Calculated properties

At the r²SCAN level, I-substituted SnO2 (P42/mnm, 1.04% of the O sublattice, dopant concentration 5.7×10²⁰ cm⁻³) (neutral dopants repeated periodically, r2SCAN lattice constants of the undoped host, site symmetry m (C_s), SOC neglected) (remark: not checked against measurements; another form is close in energy, and other methods may prefer it) shows a calculated mean energy of the I p level in the gap (above the valence band edge) of 0.20 eV, a calculated bottom of the I p level in the gap (above the valence band edge) of 0.18 eV, a calculated top of the I p level in the gap (above the valence band edge) of 0.22 eV, a filling of the I p level in the gap of 100 % and a share on I of the I p level in the gap of 34 %.